amorphous InGaZnO4 generated with a cooling rate of 3 K/ps, O atom (bonded to 2 In, 1 Ga and 1 Zn; 3.91 Å from the defect) at an O vacancy (charge 0; the missing O was bonded to 1 In, 1 Ga and 2 Zn; nearest metals Zn at 1.4 Å, Zn at 1.7 Å, In at 2.3 Å, Ga at 2.7 Å and Ga at 3.1 Å)
functional: r²SCAN
remark: not checked against measurements; a learned potential made the glass; includes a lasting rearrangement of the glass; with the core hole its sign may differ
initial-state contribution to the O 1s binding energy shift from the average over O atoms in the defect-free film: 0.52 eV
initial-state chemical shift of the O 1s XPS binding energy from the same atom's defect-free value: 0.16 eV

amorphous phase of In-Ga-Zn-O with 4:2:3 cation stoichiometry, O atom (bonded to 1 In, 1 Ga and 1 Zn; 2.55 Å from the defect) at an O vacancy holding two H (charge +2; as one H on metal and a hydroxyl; the missing O was bonded to 3 In; nearest metals In at 2.0 Å, In at 2.2 Å, In at 2.2 Å, Ga at 3.0 Å and Zn at 3.1 Å)
functional: HSE06 on r2SCAN geometries
remark: such values missed their lab check; a learned potential made the glass; the sign means little, as η is near 1
NQCC C_Q for ¹⁷O: -5.36 MHz

MoO2(acac)2 adsorbed on Mo(110) precovered with 3.4 C2H5 per nm², 1.75 nm² cell, acac: acetylacetonate
functional: rev-vdW-DF2
shortest bond between an Mo atom of the adsorbate and an Mo atom of the surface: 2.73 angstrom
shortest adsorbate-to-substrate C–Mo bond distance: 2.34 angstrom
shortest adsorbate-to-substrate H–Mo bond distance: 2.09 angstrom
shortest adsorbate-to-substrate O–Mo bond distance: 2.03 angstrom
maximum C-C bond length within the adsorbate: 1.53 angstrom
longest Mo–O bond in the adsorbed species: 2.33 angstrom

electron-induced heterolytic cleavage BHCl → BCl⁺ + H⁻ in the gas phase
functional: r2SCAN-D4//ωB97X-D3(BJ)
remark: not checked against measurements
0 K thermochemical limit for the reaction: 11.88 eV

quartz (silicon(IV) oxide) (P3_221), Al_Si defect, net spin 1 μB at charge 0 and 0 μB at charge -1
functional: HISS
mass-weighted displacement ΔQ between charge states 0 and -1: 2.22 amu^½ Å
ΔR_max between charge states 0 and -1: 0.17 angstrom

(2×1) Si(100) with H on every dimer atom, one each, etch step (*Si)2Si(OH)2 + H2O(g) → (*Si)Si(OH)3 + *SiH (H2O breaking the Si-Si back bond; once the site has reacted with 1 H2O), 1.18 nm² cell
functional: ωB97M-V//r2SCAN+rVV10
remark: r2SCAN+rVV10 missed its lab check on barriers
E(TS) − E(adsorbed state): 1.41 eV
transition state energy with respect to the separated reactants: 0.94 eV
reverse reaction barrier: 1.93 eV

splitting of the silicon model compound SiH(SiH3)(OH)-SiH3 at the Si-Si bond by H3PO4 in water, 3 further explicit waters, etchant at 1 mol/L, direct path with no adduct
functional: ωB97M-V/C-PCM//B3LYP-D4
remark: this method missed its lab check
Gibbs free energy of the reactant complex relative to the separated reactants at 25 °C: 29.0 kJ/mol
free-energy barrier from the separated reactants for Si–O bond formation and Si–Si bond cleavage with 2 hydrogen transfers at 25 °C: 112.9 kJ/mol
product-complex free energy at 25 °C, referenced to the free reactants: -76.1 kJ/mol

c-boron nitride, Ni_B defect, with the pure elements as reservoirs
functional: HSE06
remark: a hybrid suits this metal reservoir poorly; not checked against measurements
formation energy with the Fermi level at midgap: 6.49 eV
ground-state defect charge for EF − EV = Eg/2: -1 e
formation energy E_f of the defect with charge +1 for a Fermi level at the top of the valence band: 6.48 eV
formation energy E_f of the defect with charge 0 for a Fermi level at the top of the valence band: 6.64 eV
formation energy E_f of the defect with charge -1 for a Fermi level at the top of the valence band: 9.38 eV
formation energy E_f of the defect with charge -2 for a Fermi level at the top of the valence band: 14.50 eV

splitting of adsorbed CH2CH into adsorbed CH2C and one hydrogen adatom on the nitrogen-terminated (10-11) plane of epsilon-phase TaN
functional: optB88-vdW//rev-vdW-DF2
remark: the same calculation in rev-vdW-DF2 missed its lab check
activation energy from the adsorbed reactant: 0.89 eV

monoclinic HfO2 (P21/c), clamped to the polar phase's (101) plane at -3% biaxial strain, in its own lowest orientation
functional: r2SCAN+rVV10
remark: the monoclinic phase is strongly distorted
effective coordination number of hafnium: 6.3
mean bond length of hafnium atoms: 2.104 angstrom
effective coordination number of oxygen: 3.2
mean bond length of oxygen atoms: 2.109 angstrom

beta-trisilicon tetranitride, Mn_Si defect, charge +1, spin 1, about Cs symmetry, nucleus: Si with 4 N at 1.72 to 1.78 Å, 3.02 Å from the atom with the most spin
functional: DD-PBE0 on HSE06 geometries
Voronoi spin population of the atom: 0.006 electrons

bare TiC(100), HfCl4 adsorbed on a full inhibitor layer of butanethiol (bound by BuSH → C4H9S* + H*; 2.5 per nm²), less one molecule per cell,, 1.21 nm² cell
functional: transition-state theory on rev-vdW-DF2//r2SCAN+rVV10
remark: not checked against measurements; with estimated vibrations
Arrhenius activation energy Ea,des for desorption of the intact molecule, T = 250 °C: 2.62 eV
150 °C rate constant for desorption as the intact molecule, as log10(k/s⁻¹): -13.5
250 °C rate constant for desorption as the intact molecule, as log10(k/s⁻¹): -7.5
350 °C rate constant for desorption as the intact molecule, as log10(k/s⁻¹): -3.5

CH3CCH(ads) on Ni(111)
functional: RPBE//rev-vdW-DF2
remark: the same calculation in rev-vdW-DF2 missed its lab check
E_ads (negative if bound): -1.68 eV
formation energy with CH4(g) and H2(g) as reference states: 3.29 eV

zinc blende AlN with Be on 16.7% of the cation sites and Hf on 16.7% of the cation sites, stress-free, one quasi-random Al32Be8Hf8N48 cell
functional: r2SCAN+rVV10
volume per cation site: 21.38 Å^3

monolayer MoS2, after replacing 8.6 S per nm² by O, removal of one surface atom as SO2(g), 1.40 nm² cell
functional: r2SCAN+rVV10
remark: not checked against measurements; an upper bound
E_removal (easiest site found, any ligands from the surface): 9.02 eV

gas-phase dissociation InH2(hmds) → InH2 + hmds, hmds: bis(trimethylsilyl)amido
functional: ωB97M-V//ωB97X-D3(BJ)
remark: not checked against measurements
BDE(0 K): 3.52 eV

NH2* → NH* + H* on the Si-terminated NbSi2(10-12) surface
functional: harmonic transition-state theory on r2SCAN+rVV10//rev-vdW-DF2
remark: the same calculation in rev-vdW-DF2 missed its lab check on barriers; the surface itself rearranges
log₁₀ of the forward rate constant kf (s⁻¹) at 200 °C: -0.7
log₁₀ of the forward rate constant kf (s⁻¹) at 300 °C: 1.7
log₁₀ of the forward rate constant kf (s⁻¹) at 400 °C: 3.4
log₁₀(k_−1/s⁻¹), reverse step, per site with θ = 1 for each reacting adsorbate, T = 300 °C: -0.8

isolated Ta adatom on Cu(111)
functional: transition-state theory on r2SCAN+rVV10
remark: this method missed its lab check on barriers; only a scale, as the barrier is under 3 kT
per-path rate constant for hopping in the lowest-barrier direction at 25 °C: 5.9e+11 s⁻¹
per-path rate constant for hopping in the lowest-barrier direction at 100 °C: 7.3e+11 s⁻¹
per-path rate constant for hopping in the lowest-barrier direction at 250 °C: 9.3e+11 s⁻¹
per-path rate constant for hopping in the lowest-barrier direction at 400 °C: 1.1e+12 s⁻¹

surface reaction CH2OH(ads) → CHOH(ads) + H(ads) on the Mo/N-terminated (001) plane of β-Mo2N
functional: r2SCAN+rVV10//rev-vdW-DF2
remark: not checked against measurements; the program warned about an electronic state
reaction energy with each species adsorbed separately: 0.14 eV

theta-aluminum(III) oxide, N_O defect, charge 0, spin 1/2, on the O site with 3 Al at a mean 1.79 Å, about Cs symmetry, nucleus: O with 4 Al at 1.79 to 2.00 Å, 2.86 Å from the atom with the most spin, mean of 2 alike
functional: r2SCAN on HSE06 geometries
¹⁷O quadrupole coupling constant: -0.88 MHz
Voronoi spin population of the atom: 0.005 electrons

polar Pca2₁ Hf0.5Zr0.5O2 containing Mg on 3.12% of cation sites together with compensating O-site vacancies on 1.56% of O sites, (001) film at -2% biaxial strain, one quasi-random Zr16Hf15MgO63 cell
functional: r2SCAN+rVV10
remark: not checked against measurements
calculated band-gap energy (counting any defect levels): 4.16 eV

Aurivillius-phase SrBi2Ta2O9 (Cmc21), Sn on Bi's site
functional: G0W0@r2SCAN + r2SCAN relaxation energies
remark: the host's gap is unsure; not converged with the cell's size; not checked against measurements
ε(-/+) − Ev: 2.49 eV

amorphous phase of In-Ga-Zn-O with 2:1:1 cation stoichiometry, In atom (bonded to 6 O; 3.13 Å from the defect) at interstitial H (charge -1; as a hydroxyl; nearest metals In at 2.8 Å, In at 2.8 Å, In at 2.9 Å, In at 3.0 Å and In at 3.1 Å)
functional: LAK on r2SCAN geometries
remark: such values missed their lab check, which had only other elements; a learned potential made the glass; it may ionize in a larger cell; metals trap two of the electrons, and in HSE06 such forms are almost never as stable as charge +1; includes a lasting rearrangement of the glass
QCC C_Q for In-115: -190 MHz

indium zinc oxide (amorphous, 1 In per 3 Zn), O atom (of a hydroxyl; neighbours Zn at 2.05 Å (which has 4 O), Zn at 2.09 Å (4 O), Zn at 2.13 Å (5 O); H at 0.968 Å; 0.97 Å from the defect) at interstitial H (charge +1; as a hydroxyl; nearest metals Zn at 2.3 Å, Zn at 2.4 Å, Zn at 2.5 Å, Zn at 2.6 Å and Zn at 2.7 Å)
functional: LAK with a full core hole on r2SCAN geometries
remark: such values missed their lab check; a learned potential made the glass
E_onset(with defect) − E_onset(without defect) for the same atom's O K-edge absorption: 1.64 eV
ΔE_centroid (O K-edge XAS, relative to the same atom without the defect): 0.66 eV